Simulation summary

Compound, Space group, Case, Method, Electronic density of states near the Fermi level (within about 0.4 eV) [states/eV per atom]
orthorhombic HfZr3Co4, Pmmm, "neutral vacant zirconium site (site 2 of 2), supercell size: 32 atoms", HSEsol, 0.677